DFT results

| Formula | Symmetry | System | experimental value | Functional | Calculated direct band gap [eV] |
|---|---|---|---|---|---|
| wurtzite ZnS(10-10) surface | P6_3mc | d_slab = 6.6 Å | bulk ZnS (2H, P63mc): band gap 3.91 eV (2 K, gap at Gamma) | HSE06@PBE | 3.581 |
| 4H-SiC | P63mc | (10-10) surface, 10.7 Å film, hydrogen-capped | bulk SiC (cubic, F-43m): smallest direct gap 6.0 eV (300 K) | GGA-PBE | 2.564 |